Crystal, Space group, experimental value, Functional, Remark, Computed band gap [eV]
Li₆CoO₄ (lithium cobalt oxide), P4₂/nmc, -, HSE06, -, 4.38
SrGaP (strontium gallium phosphide), Pnma, -, HSE06, -, 0.00
intermetallic Sc₅NiZn₄, P4/mmm, -, r²SCAN, -, 0.00
Li₂MnZrS₄ (lithium manganese zirconium sulfide), P2/m, -, HSE06, -, 1.01
BN, P63/mmc, "band gap 6.0 eV (hexagonal, direct)", GW (G0W0@r2SCAN), -, 5.61
LiMo₂O₄ (lithium molybdenum oxide), C2/c, -, HSE06, -, 1.47
double perovskite Ca₂ScSbO₆, -, -, GW (G0W0@r2SCAN), -, 6.68
Ba3In2Sn4, C2/m, -, HSE06, -, 0.00
CsMnPO4, Pna21, -, HSE06, -, 4.97
arsenic dioxide, P2₁/m, -, HSE06, -, 4.96
intermetallic Ca₂MgIn₆, P6/mmm, -, r²SCAN, -, 0.00
Mg₃Al₂N₄ (magnesium aluminum nitride), C2/c, -, HSE06, -, 4.10
VO(S₂O₇)(SO₄), P1̄, -, HSE06, -, 0.82
Rb₃Ni₂Cl₈ (rubidium nickel chloride), C2, -, r2SCAN+U+rVV10, -, 0.00
(NH4)2SrFe(CN)6, P21/c, -, r2SCAN+rVV10, -, 4.68
AgTaWO₆ (silver tantalum tungsten oxide), R3, -, r²SCAN, -, 2.13
Ba2S3, I41md, -, HSE06, -, 2.57
Sc₂Si (scandium silicide), P6̄2m, -, r²SCAN, -, 0.00
In₃UI₂Br₆, C2/m, -, HSE06, -, 0.53
Ra₂AsCl, R3̄m, -, HSE06, -, 1.79
FeNi₂InC (iron nickel indium carbide), P4/mmm, -, r²SCAN, -, 0.00
MnRh2S4, Fd-3m, -, HSE06, -, 1.85
Ba2Cu2CoAmO7, Pmmm, -, HSE06, -, 0.00
SrRuSbO6, P312, -, HSE06, -, 2.62
K₂NaPmBr₆ (potassium sodium promethium bromide), P2₁/c, -, HSE06, 4f levels left out, 5.57
K₂ReCl₅F, I4mm, -, HSE06, -, 2.88
intermetallic Ni₁₃Pt₃, Amm2, -, HSE06, -, 0.00
CeEuO₂Br₂, P4mm, -, HSE06, -, 0.36
Bi₃MoO₇ (bismuth molybdenum oxide), C2, -, HSE06, -, 1.97
Cs₂Ce₂CdS₆ (cesium cerium cadmium sulfide), C2/m, -, HSE06, -, 2.30
ordered Cs₀.₅K₁.₅ZnSn, Pm, -, HSE06, -, 0.67
Cd₃BeTe₄ (cadmium beryllium telluride), I4̄2m, -, r2SCAN+rVV10, -, 1.68